Simulation summary

transition state for the insertion reaction WF6 + GeH2 → W(GeH2F)F5 in the gas phase, singlet pathway, elementary step 2 of 2
functional: ωB97X-V
magnitude of the imaginary frequency: 118 cm-1
total Hirshfeld charge on the first reactant's atoms: -0.29 e

interstitial H near the Si(001)/Si2N2O interface, interface 1, 1.0 Å deep in Si, 1 bonded Si neighbours when charged +1, 1 when charged -1
functional: HISS
remark: one site in one model; includes a wider rearrangement of the stack; its depth differs with its charge; the same calculation in HSE06 missed its lab check
effective correlation energy U (charge 0): -2.38 eV

amorphous Al2O3 on β-Ga2O3(-201), Ga atom (bonded to 4 O at 1.81 to 2.19 Å; 3.0 Å from the defect's centre; 4.3 Å into the β-Ga2O3 from the interface) at an O vacancy (charge +2; 3.1 Å into the β-Ga2O3 from the interface) in a stack
functional: PBEsol ΔSCF on HSE06 geometries
remark: atoms' shifts narrowly missed their lab check; one small model of the interface; the glass has partly ordered
core-level Ga 2p binding-energy shift (relative to the mean line inside the β-Ga2O3 without the defect): 0.96 eV
initial-state part of the Ga 2p shift (relative to the mean line inside the β-Ga2O3 without the defect): 1.15 eV
final-state (screening) part of the Ga 2p shift (relative to the mean line inside the β-Ga2O3 without the defect): -0.19 eV

sapphire (Al2O3), Zn_Al–N_O complex, charge +1, spin 1/2, about C1 symmetry, nucleus: Zn with 4 O at 1.84 to 2.01 Å and 1 N at 2.22 Å, part of the defect, 2.22 Å from the atom with the most spin
functional: PBEsol on HSE06 geometries
remark: this charge is never the stable one
quadrupole coupling eQVzz/h of ⁶⁷Zn: -27.1 MHz
net spin on the atom (in its Voronoi cell): 0.041 electrons

a-In–Ga–Zn–O with cation ratio In:Ga:Zn = 2:1:3, O atom (bonded to 4 Zn; 2.97 Å from the defect) at an O vacancy holding one H (charge +1; as H on metal; the missing O was bonded to 1 In and 2 Zn; nearest metals Zn at 1.8 Å, In at 2.0 Å, Zn at 2.6 Å, Zn at 3.4 Å and Zn at 3.4 Å)
functional: HSE06 on r2SCAN geometries
remark: such values missed their lab check; a learned potential made the glass
quadrupole coupling C_Q of ¹⁷O: 1.77 MHz

amorphous SiO2 bearing 2.1 trimethylsiloxy (OSiMe3) groups and 2.1 OH groups per nm², recoil ejection of Si(CH3)3 from the surface, 1.45 nm² cell, 0 K, one simulation of a 11.59 eV kick along the outward normal to the whole Si(CH3)3 unit, which is anchored by 1 Si-O bond and whose Si sits 2.09 Å below the top atom
functional: r2SCAN molecular dynamics
remark: a learned potential made the glass
greatest force pulling the Si(CH3)3 back: 4.26 eV/Å
rise of the Si(CH3)3 at the greatest force: 0.630 Å
angle of its flight from the normal (as the Si(CH3)3 comes clear): 29 degrees
kinetic energy of its lateral motion (as the Si(CH3)3 comes clear): 0.32 eV
kinetic energy of its rotation and vibration (as the Si(CH3)3 comes clear): 0.20 eV
kinetic energy of the slab (as the Si(CH3)3 comes clear): 1.41 eV

a 4-atom Co cluster on bare hexagonal La2O3(0001), lowest flat-lying form
functional: r2SCAN+rVV10
shortest Co-Co distance within the cluster: 2.23 Å
shortest distance to a surface O atom: 1.90 Å
net Bader charge on the cluster: 0.33 e
net Hirshfeld spin moment on the cluster: 8.0 μB
adhesion energy against the free cluster frozen in this shape (positive if bound): 4.79 eV

the product complex of the gas-phase silylation RuF5 + Si2Cl6 → Ru(SiCl3)F4 + SiCl3F, quartet
functional: r2SCAN-D4//ωB97X-D3(BJ)
remark: not checked against measurements
enthalpy at 298 K relative to the separated reactants: -277.6 kJ/mol

Pt_Ta in a-Ta39Al14N47, averaged over sites
functional: RPBE on r2SCAN geometries
remark: not checked against measurements; a learned potential made the glass; some hops don't start from their lowest state; sites were chosen for an easy hop of the host's atom
barrier to hop into a neighbouring Ta vacancy: 1.12 eV

dissociation of adsorbed H2O into adsorbed OH and H on Mo(110) at an EtCp precoverage of 2.3 nm⁻², in-plane cell area 1.75 nm²
functional: harmonic transition-state theory on RPBE//rev-vdW-DF2
log10 of the backward rate constant in s⁻¹ (300 °C, per site at unit coverages): -0.3

solid Cr(C8H10O2)(CO)3 (C8H10O2 has SMILES COc1cccc(OC)c1), molecular crystal, space group Pnma, 8 formula units per primitive cell
functional: PBE0-D4//rev-vdW-DF2
remark: the same calculation in rev-vdW-DF2 missed its lab check on differences between like compounds; the volume may be wrong, to judge by measurements
static sublimation energy (no vibrations): 113.4 kJ/mol
sublimation enthalpy at 298 K: 107.6 kJ/mol
D4 dispersion part of the static sublimation energy: 101.0 kJ/mol

gaseous trifluoroiodomethane (CF3I), C atom (bonded to 3 F and I), molecule in isolation
functional: all-electron r2SCAN ΔSCF on r2SCAN+rVV10 geometries
core-level C 1s binding-energy shift (relative to C bonded to 4 H in gaseous CH4): 8.14 eV

Si–N bond cleavage in Si(CH3)2(NH2)-NHSiH3 (SiCN cluster model) by HF with H3PO4 in aqueous solution, 1 M pre-complexed etchant, +3 explicit H2O, associative route
functional: PBE0-D3(BJ)/SMD//B3LYP-D4
remark: this method missed its lab check; ωB97M-V's Si-N barriers are far below those from measured etch rates
Gibbs energy barrier at 25 °C (largest rise from the reactants or any minimum reached first): 38.1 kJ/mol
log10 of the Eyring rate per bond in s⁻¹ (25 °C, 1 mol/L of preassociated etchant): 6.1

amorphous InGaO_x (In/Ga = 1/2), O atom (bonded to 3 In; 3.44 Å from the defect) at an O vacancy holding one H (charge -1; as H on metal; the missing O was bonded to 1 In and 2 Ga; nearest metals Ga at 1.5 Å, In at 1.6 Å, Ga at 2.3 Å, Ga at 3.3 Å and In at 3.4 Å)
functional: LAK on r2SCAN geometries
remark: such values missed their lab check; a learned potential made the glass; metals trap two of the electrons, and in HSE06 such forms are almost never as stable as charge +1
quadrupole coupling C_Q of ¹⁷O: 4.40 MHz

bare β-Ga2O3(010), surface O atom (bonded to 2 Ga, and to B of the adsorbate; level with the adsorbate-free surface's top heavy atom) beside reacted BCl3 (split into BCl2 (on Ga and O) and Cl (on Ga)), coverage 0.73 per nm²
functional: PBEsol ΔSCF on r2SCAN+rVV10 geometries
remark: its lab check passed, but had no case like this; the surface is metastable, as it has a lower form; other products may be lower
core-level O 1s binding energy (from the vacuum level of the adsorbate-free surface, calibrated to one measured line): 537.91 eV
core-level O 1s binding-energy shift (relative to the substrate's own line): 1.48 eV

a-Al2O3 on a-SiO2, interstitial H (charge -1; 4.5 Å into the amorphous SiO2 from the interface; nearest its centre are H at 0.0 Å, Si at 1.5 Å and O at 2.3 Å) in a stack
functional: PBEsol on HSE06 geometries
remark: atoms' shifts narrowly missed their lab check; one small model of the interface
initial-state O 1s binding-energy shift caused by the defect (one atom 2.9 Å from the defect's centre): -0.76 eV
initial-state Si 2p binding-energy shift caused by the defect (one atom 3.1 Å from the defect's centre): -1.35 eV
initial-state O 1s binding-energy shift caused by the defect (one atom 3.2 Å from the defect's centre, the lower in value of 2 sorts there): -0.87 eV
initial-state O 1s binding-energy shift caused by the defect (one atom 3.2 Å from the defect's centre, the higher in value of 2 sorts there): -0.71 eV
initial-state Si 2p binding-energy shift caused by the defect (one atom 3.3 Å from the defect's centre): -1.52 eV
initial-state Si 2p binding-energy shift caused by the defect (one atom 3.4 Å from the defect's centre): -0.67 eV

clean MgO(100) surface, ordered monolayer of the phosphonic acid C12H27O3P (R-PO(OH)2 → RPO3H* + H*, R = dodecyl, H* on a surface anion), coverage 4.55 molecules nm⁻², 2 per surface cell
functional: rev-vdW-DF2
remark: this kind of calculation missed its lab check; such tilts were far too large; protons moved, so the layer isn't quite the equation's product; the molecules pull a cation off the surface, and may etch it
mean tilt of the tails from the surface normal: 39 degrees

GB diffusion of C in fcc Cu, Σ9 (114)[1-10] symmetric tilt boundary
functional: DFT (r2SCAN)
remark: this method missed its lab check
energy of the substitutional C above the most stable state of C there: 0.75 eV
energy of the interstitial C above the most stable state of C there: 0.00 eV

half-SH, half-H terminated Ge(100)-(2×1) surface (one of each per dimer, every SH on the same side of the row), etch step (*Ge)2(*GeH)Ge(SH) + HF(g) → (*Ge)(*GeH)GeF(SH) + *GeH (HF breaking the Ge-Ge back bond), starting bond lengths at the Ge site: S 2.26, Ge 2.45, Ge 2.46, Ge 2.50 Å, 1.28 nm² cell
functional: transition-state theory on rev-vdW-DF2//r2SCAN+rVV10
remark: r2SCAN+rVV10 missed its lab check on barriers; a lower path may exist
log10 of the rate of crossing the barrier in s⁻¹ (from the gas at 1 Torr, per free site, 25 °C): -18.9
log10 of the rate of crossing the barrier in s⁻¹ (from the gas at 1 Torr, per free site, 250 °C): -9.6
log10 of the rate of crossing the barrier in s⁻¹ (from the gas at 1 Torr, per free site, 600 °C): -4.6
log10 of the rate constant of crossing the barrier in s⁻¹ (from the adsorbed state, 25 °C): -16.2
log10 of the rate constant of crossing the barrier in s⁻¹ (from the adsorbed state, 250 °C): -3.9
log10 of the rate constant of crossing the barrier in s⁻¹ (from the adsorbed state, 600 °C): 2.7

an extra O atom in amorphous Ni60Nb40, mean over cells, without zero-point energy
functional: RPBE on rescaled r2SCAN geometries
remark: not checked against measurements; an unconverged hop may be higher; a most stable site has a host atom moved to another place, and a lower one may have been missed; for H in metallic glasses such barriers are mostly above the measured ones; a learned potential made the glass
activation energy of diffusion: 1.57 eV

layered hexagonal (held flat) AlN with Li on 8.33% of the cation sites and Ta on 8.33% of the cation sites, stress-free, one quasi-random Al40Li4Ta4N48 cell
functional: DFT-PBEsol
remark: not checked against measurements
lattice constant a: 3.334 Å
lattice constant c: 4.214 Å

BN in F-43m, S on N's site next to S on N's site, charge 0, atom: B with 2 N at 1.49 to 1.51 Å, 1 B at 1.64 Å and 2 S at 1.73 to 2.23 Å, 1.7 Å from the defect
functional: HSE06 ΔSCF on r2SCAN geometries
remark: such values missed their lab check, which had only other elements
core-level B 1s binding-energy shift (relative to the perfect crystal): -2.66 eV

w-AlN, As_Al defect, 1 × 10²⁰ cm⁻³ defects in the -1 charge state, 1 unpaired electron each, excluding scattering by free carriers
functional: HSE06 (partly with r2SCAN force constants) + T-matrix and Boltzmann transport
remark: the same calculation in r2SCAN missed its lab check on dopants that give free carriers; the defect's scattering is probably a little low; leaves out scattering by the defect's spin or reorientation; from a small supercell, whose images affect the defect strongly
lattice thermal conductivity at 300 K (perpendicular to c): 103 W/(m K)
lattice thermal conductivity at 300 K (along c): 106 W/(m K)

missing O atom near the interface of a HfSiO4 film on Si(001), depth 2.9 Å in a-HfSiO4 from interface 2, the lower face of Si(001), with 3 Hf nearest neighbours
functional: DFT (r2SCAN)
remark: one site in one model; shallow levels aren't counted; includes a wider rearrangement of the stack; a lower structure may be missing
stable charge with the Fermi level at the VBM of Si: 2 e
stable charge with the Fermi level at the CBM of Si: 0.00 e